Computed values

r2SCAN predicts that W4B3C3 (C2/m, monoclinic) (2/2 SL) has an avg. distance from B to its 2 NNs of 1.849 angstrom and an avg. distance from C to its 2 NNs of 1.802 angstrom.